Crystal  Symmetry  Case  Functional  Remark  Result
Ca3Ni3Ga8  Immm  (001) surface, no spin  r²SCAN  -  surface energy 0.95 J/m2
tetragonal RaPd2P4  I4/mmm, tetragonal  -  r²SCAN  -  bulk modulus K 94 GPa
Hf24InSi15  Imm2  (110) surface  r²SCAN  -  surface energy 2.08 J/m2
orthorhombic Sr11Ag4In9  Cmmm, orthorhombic  neutral In vacancy  r²SCAN  -  change in net spin moment caused by a single vacancy 0.00 Bohr magnetons
orthorhombic BeGeN2  C222, orthorhombic  -  an optimally tuned hybrid (PBE-based, with a spin-orbit correction)  -  min. direct gap minus Eg (optimally tuned hybrid DFT) 0.04 eV
monoclinic Ba7YbO2(O2)7  Cm, monoclinic  -  PBE0  -  V/N 16.5 A^3/atom
(11-20) rhombohedral Bi3AsTe3S3 surface  R3m, rhombohedral  -  the study of adsorption in HSE06 (starting from r2SCAN+rVV10's structures)  at this coverage  H adsorption energy (HSE06) 0.55 eV
(31-1) monoclinic Ca2Sn2As3P surface  C2, monoclinic  -  r2SCAN+rVV10  perhaps lowered by a distortion  surface energy 0.65 J/m2
monoclinic CuAuTe4  P2/c, monoclinic  -  r2SCAN+rVV10  -  V/N 26.8 A^3/atom
(01-12) rhombohedral Li2CuGa2 surface  R-3m, rhombohedral  -  r²SCAN  -  work function φ 3.28 eV
NaSb(PO4)2  C2/m  -  r2SCAN+rVV10  -  V/N 12.3 A^3/atom
GeAs2Se4  R-3m  -  r2SCAN+rVV10  -  density 5.63 g/cc; cohesive energy per atom 3.12 eV/atom
orthorhombic Mg2GeSiN4  Pmn2_1, orthorhombic  Mn on the Si site  r2SCAN, against HSE06's band edges  -  donor ionization energy 2.12 eV; acceptor energy level EA measured from the top of the valence band 2.58 eV; depth of the defect's deepest level from the nearer band edge 1.85 eV
rhombohedral HfZrCN  R3m, rhombohedral  -  r²SCAN  -  density 9.97 g/cc; energy relative to competing phases 8 meV atom⁻¹; cohesive energy per atom 7.66 eV/atom; density of states at the Fermi level 0.23 per eV per atom
ternary skutterudite Rh2Ge3S3  R-3  neutral Rh vacancy  r²SCAN  unsure  change in net spin moment caused by a single vacancy 0.00 Bohr magnetons
hexagonal BaMo6Te3S3  P-6, hexagonal  -  r2SCAN+rVV10  -  bulk modulus K 50 GPa